Calculated properties

PBEsol gives the band of the bend of OH bonded to Si (mixed with the Si-O stretch of OH bonded to Si; motion of the slab's own bonds; the lower in wavenumber of 2 such; one mode per cell) at the reacting site before the step O-H* + SiPh(OMe)3 → O-SiPh(OMe)2* + MeOH on amorphous SiO2 surface carrying 4.1 × 10¹⁴ OH/cm² (1.5 nm² cell) (remark: not checked against measurements; one small patch, and a learned potential made the glass; less sure, as it couples to atoms that were held) an infrared intensity (per cell, field normal to the surface) of 21 km/mol.
PBEsol predicts that the band of the antisymmetric C-H stretch of CH3 bonded to N (the higher in wavenumber of 2 such; 3 modes per cell) at the reacting site after the step N-H* + SiMe2(NMe2)2 → N-SiMe(NMe2)2* + CH4 on β-phase Si3N4 (0001) surface with areal densities of 6.0 NH2/nm² and 6.0 NH/nm² (1.5 nm² cell) (remark: not checked against measurements; the product may have lower forms) has an infrared intensity (per cell, field normal to the surface) of 1.3 km/mol.
r2SCAN+rVV10 predicts that the band of the symmetric Si-H stretch of SiH2 bonded to Cl and Sn (one mode per cell) at the reacting site after the step SiH2Cl2(g) → SiH2Cl* + Cl* (at the two atoms of one dimer (bare Si and bare Sn)) on otherwise H-covered Si(001)-2×1 (2.4 nm² cell) (remark: not checked against measurements; this method's intensities are noisy on Si and Ge, and weak ones by twofold or more; the product may have lower forms) has an infrared intensity (per cell, field normal to the surface) of 12 km/mol.
PBEsol predicts that the band of the antisymmetric C-H stretch of CH3 bonded to Al and Si (one mode per cell) at the reacting site after the step SiMe3(NMe2) → SiMe3* + NMe2* on bare AlN(10-10) (0.9 nm² cell) (remark: not checked against measurements; the product may have lower forms; rough, from few k-points) has an infrared intensity (per cell, summed over both in-plane directions) of 4.0 km/mol.
rev-vdW-DF2 predicts that the band of the O-H stretch of hydrogen-bonded OH bonded to Ga and In (one mode per cell) on amorphous InGaZnO4 surface carrying 6.9 × 10¹⁴ OH/cm² (1.2 nm² cell) (remark: not checked against measurements; one small patch, and a learned potential made the glass) has an infrared intensity (per cell, field normal to the surface) of 7.7 km/mol.
PBEsol gives the band of the bend of OH bonded to Ge (3 modes per cell) at the reacting site before the step O-H* + Hf(NEtMe)4 → O-Hf(NEtMe)3* + HNEtMe on Ge(100)-(2×1) with 0.5 ML OH and 0.5 ML H (one of each on every dimer, OH all on one side of the row) (1.3 nm² cell) (remark: not checked against measurements) an infrared intensity (per cell, field normal to the surface) of 100 km/mol.
PBEsol gives the band of the O-H stretch of OH bonded to three Al (7 modes per cell) on hydroxylated α-Al2O3(0001) surface with 5.1 terminal and 5.1 bridging OH groups per nm² (1.4 nm² cell) (remark: not checked against measurements; rough, from few k-points) an infrared intensity (per cell, summed over both in-plane directions) of 1200 km/mol.
PBEsol gives the band of the antisymmetric Ge-H stretch of GeH3 bonded to Si (one mode per cell) at the reacting site after the step GeH4(g) → GeH3* + H* (at the two atoms of one dimer (bare Si and bare Si)) on clean Si0.25Ge0.75(001)-2×1 (2.5 nm² cell) (remark: not checked against measurements; the product may have lower forms; rough, from few k-points) an infrared intensity (per cell, summed over both in-plane directions) of 190 km/mol.